{"compound": "C", "system": "2D slab, ΔL/L0 = +1% along the in-plane direction orthogonal to a shortest lattice vector, other dimensions clamped", "method": "GFN1-xTB (tight binding)", "min. optical phonon freq. at Γ (imag. as negative) [cm⁻¹]": 773.1}
{"compound": "monoclinic Sc4GaN5", "space_group": "C2/m, No. 12", "method": "GGA-PBE", "min. optical phonon freq. at Γ (imag. as negative) [cm⁻¹]": 108.7}
{"compound": "trigonal HgCdSe2", "space_group": "P3m1, No. 156", "method": "GGA-PBE", "min. optical phonon freq. at Γ (imag. as negative) [cm⁻¹]": 27.08}
{"compound": "Cs2SnI6 double perovskite", "method": "PBEsol+D3", "min. optical phonon freq. at Γ (imag. as negative) [cm⁻¹]": 11.61}
{"compound": "tetragonal Sr2SnZrO6", "space_group": "I4/m, No. 87", "method": "MACE-MPA-0 (machine-learned potential)", "min. optical phonon freq. at Γ (imag. as negative) [cm⁻¹]": -80.47}
{"compound": "L12 PdAu3", "space_group": "Pm-3m", "method": "GGA-PBEsol", "min. optical phonon freq. at Γ (imag. as negative) [cm⁻¹]": 96.25}
{"compound": "rhombohedral MgHgSeTe", "space_group": "R3m, No. 160", "system": "under uniaxial strain of -3% in the [1-100] direction", "method": "r²SCAN", "min. optical phonon freq. at Γ (imag. as negative) [cm⁻¹]": 30.38}
{"compound": "monoclinic Ni4GeSi3", "space_group": "Pm, No. 6", "method": "SevenNet-0 (machine-learned potential)", "min. optical phonon freq. at Γ (imag. as negative) [cm⁻¹]": 103.1}
{"compound": "tetragonal FeCl2", "space_group": "P4_2/mnm, No. 136", "method": "AM05", "remark": "not the ground state", "min. optical phonon freq. at Γ (imag. as negative) [cm⁻¹]": -25.63}
{"compound": "orthorhombic Ge2SSe", "space_group": "Pmn2_1, No. 31", "method": "LDA", "remark": "doubtful: it relaxed to a cell whose proportions differ from the given one's by over 8%", "min. optical phonon freq. at Γ (imag. as negative) [cm⁻¹]": 41.97}
{"compound": "rhombohedral In2PAs", "space_group": "R-3m, No. 166", "method": "MACE-MPA-0 (machine-learned potential)", "min. optical phonon freq. at Γ (imag. as negative) [cm⁻¹]": 61.62}
{"compound": "orthorhombic YHf2Zr", "space_group": "Pmm2, No. 25", "method": "GGA-PBEsol", "min. optical phonon freq. at Γ (imag. as negative) [cm⁻¹]": 69.70}
{"compound": "monoclinic SiCl3", "space_group": "C2/m, No. 12", "system": "[010], [100] shear strain component = +2.25%", "method": "LDA", "min. optical phonon freq. at Γ (imag. as negative) [cm⁻¹]": 33.14}
{"compound": "monoclinic PbSi5C3Ge3", "space_group": "Cm, No. 8", "method": "SevenNet-0 (machine-learned potential)", "min. optical phonon freq. at Γ (imag. as negative) [cm⁻¹]": 41.16}
{"compound": "trigonal AlBN2", "space_group": "P3m1, No. 156", "system": "(0001) in-plane biaxial strain of +2%", "method": "GGA-PBEsol", "min. optical phonon freq. at Γ (imag. as negative) [cm⁻¹]": 301.4, "mean high-frequency relative permittivity": 4.953}
{"compound": "hexagonal YInH6O6", "space_group": "P-6, No. 174", "method": "GGA-PBEsol", "min. optical phonon freq. at Γ (imag. as negative) [cm⁻¹]": 118.0, "mean high-frequency relative permittivity": 3.540, "static refractive index n(0) averaged over directions": 1.882, "refractive index difference ne − no": 0.126}
{"compound": "orthorhombic Ti2N2ClBr", "space_group": "Pmm2, No. 25", "method": "PBE+D3(BJ)", "min. optical phonon freq. at Γ (imag. as negative) [cm⁻¹]": 78.36}
{"compound": "Ti6IrCu", "space_group": "Pm-3", "method": "MACE-MPA-0 (machine-learned potential)", "min. optical phonon freq. at Γ (imag. as negative) [cm⁻¹]": 84.75}
{"compound": "rhombohedral CdCl2", "space_group": "R-3m, No. 166", "system": "(0001) in-plane biaxial strain of +1%", "method": "PBE+D3(BJ)", "min. optical phonon freq. at Γ (imag. as negative) [cm⁻¹]": 126.1, "mean high-frequency relative permittivity": 3.466, "static refractive index n(0) averaged over directions": 1.862, "refractive index difference ne − no": -0.169, "measured": "unstrained CdCl2 (R-3m): refractive index = 1.714 (at 589 nm, least principal value)"}
{"compound": "rhombohedral NiCu2Al", "space_group": "R3m, No. 160", "method": "MACE-MPA-0 (machine-learned potential)", "min. optical phonon freq. at Γ (imag. as negative) [cm⁻¹]": 91.01}
{"compound": "trigonal InGaPAs", "space_group": "P3m1, No. 156", "system": "under uniaxial strain of +2.25% in the [0001] direction", "method": "GGA-PBE", "min. optical phonon freq. at Γ (imag. as negative) [cm⁻¹]": 55.56}
{"compound": "K4Cl3Br", "space_group": "Pmmm", "method": "MACE-MPA-0 (machine-learned potential)", "min. optical phonon freq. at Γ (imag. as negative) [cm⁻¹]": 31.11}
{"compound": "triclinic AsNbO4", "space_group": "P-1, No. 2", "method": "r²SCAN", "min. optical phonon freq. at Γ (imag. as negative) [cm⁻¹]": 68.48, "mean high-frequency relative permittivity": 4.836, "static refractive index n(0) averaged over directions": 2.199}
{"compound": "hexagonal SiO2", "space_group": "P6_422, No. 181", "system": "+4.5% (0001) biaxial strain, out-of-plane dimension fixed", "method": "PET-OMat-S (machine-learned potential)", "min. optical phonon freq. at Γ (imag. as negative) [cm⁻¹]": 124.5}
{"compound": "rhombohedral SnTiN2", "space_group": "R-3m, No. 166", "method": "MACE-MPA-0 (machine-learned potential)", "min. optical phonon freq. at Γ (imag. as negative) [cm⁻¹]": -231.9}
{"compound": "orthorhombic TaNbAs2", "space_group": "Imm2, No. 44", "method": "optB88-vdW", "min. optical phonon freq. at Γ (imag. as negative) [cm⁻¹]": 126.3}
{"compound": "Ge3Si5", "space_group": "Amm2", "system": "-2% biaxial strain in the (100) plane", "method": "Tersoff (force field)", "min. optical phonon freq. at Γ (imag. as negative) [cm⁻¹]": 121.8}
{"compound": "monoclinic PtNi3Al4", "space_group": "Pm, No. 6", "method": "GGA-PBE", "min. optical phonon freq. at Γ (imag. as negative) [cm⁻¹]": 102.1}
{"compound": "trigonal Mg3CdZn2O6", "space_group": "P3m1, No. 156", "method": "MACE-MPA-0+D3(BJ) (machine-learned potential)", "min. optical phonon freq. at Γ (imag. as negative) [cm⁻¹]": 41.34}
{"compound": "trigonal Sn2Si4CGe5", "space_group": "P3m1, No. 156", "method": "PET-OMat-S (machine-learned potential)", "min. optical phonon freq. at Γ (imag. as negative) [cm⁻¹]": 34.82}
{"compound": "hexagonal LiCl", "space_group": "P6_3mc, No. 186", "method": "GGA-PBEsol", "min. optical phonon freq. at Γ (imag. as negative) [cm⁻¹]": 71.33}
{"compound": "hexagonal Co2Cu3Al3", "space_group": "P-6m2, No. 187", "method": "SevenNet-l3i5 (machine-learned potential)", "min. optical phonon freq. at Γ (imag. as negative) [cm⁻¹]": 31.97}